{"compound": "(110)-oriented Cu3AsSe4 surface", "space_group": "P-43m, #215", "method": "RPBE", "RPBE ΔE_ads(*H) [eV]": -0.05, "RPBE ΔE_ads(*Cl) [eV]": 0.22, "DFT-RPBE ΔΔE_ads(H − Cl) [eV]": -0.27}
{"compound": "(010)-oriented TiTa6Mo5 surface", "space_group": "Cmmm, #65", "system": "slab: large", "method": "RPBE", "RPBE ΔE_ads(*H) [eV]": -0.88}
{"compound": "Li3Mg4Ga", "space_group": "R-3m, #166", "method": "RPBE", "RPBE ΔE_ads(*H) [eV]": -0.352, "DFT-RPBE CO adsorption energy [eV]": -0.23, "relative adsorption energy E_ad(H) − E_ad(CO) at the RPBE level [eV]": -0.13}
{"compound": "PrNi2GeP", "space_group": "P4/nmm", "method": "RPBE", "RPBE ΔE_ads(*H) [eV]": -0.57, "DFT-RPBE CH3 adsorption energy [eV]": 0.57, "relative adsorption energy E_ad(H) − E_ad(CH3) at the RPBE level [eV]": -1.14}
{"compound": "Y3Co", "space_group": "Pnma", "system": "(010) surface", "method": "RPBE", "RPBE ΔE_ads(*H) [eV]": -0.96, "RPBE ΔE_ads(*S) [eV]": -3.31, "DFT-RPBE ΔΔE_ads(H − S) [eV]": 2.34}
{"compound": "(111)-oriented L12 Fe3Pt surface", "space_group": "Pm-3m, #221", "method": "RPBE", "RPBE ΔE_ads(*H) [eV]": -0.52}
{"compound": "(10-10)-oriented Zr5NiSb3 surface", "space_group": "P63/mcm, #193", "method": "RPBE", "RPBE ΔE_ads(*H) [eV]": -0.87}
{"compound": "(010)-oriented MnCo6Al5 surface", "space_group": "Cmmm, #65", "method": "RPBE", "RPBE ΔE_ads(*H) [eV]": -0.54, "DFT-RPBE CH3 adsorption energy [eV]": 0.72, "relative adsorption energy E_ad(H) − E_ad(CH3) at the RPBE level [eV]": -1.26}
{"compound": "(11-21)-oriented GdIrIn surface", "space_group": "P-62m, #189", "method": "RPBE", "RPBE ΔE_ads(*H) [eV]": -0.44, "DFT-RPBE CH3 adsorption energy [eV]": 0.53, "relative adsorption energy E_ad(H) − E_ad(CH3) at the RPBE level [eV]": -0.97}
{"compound": "(210)-oriented ScIrAl surface", "space_group": "Pnma, #62", "method": "RPBE", "RPBE ΔE_ads(*H) [eV]": -0.42, "DFT-RPBE CO adsorption energy [eV]": -1.58, "relative adsorption energy E_ad(H) − E_ad(CO) at the RPBE level [eV]": 1.16}
{"compound": "(11-21)-oriented ZrMoP surface", "space_group": "P-62m, #189", "method": "RPBE", "RPBE ΔE_ads(*H) [eV]": -1.06, "DFT-RPBE OH adsorption energy [eV]": -1.77, "relative adsorption energy E_ad(H) − E_ad(OH) at the RPBE level [eV]": 0.71}
{"compound": "η-AuSn4", "space_group": "Ccce", "system": "(010) surface", "method": "RPBE", "RPBE ΔE_ads(*H) [eV]": 0.57}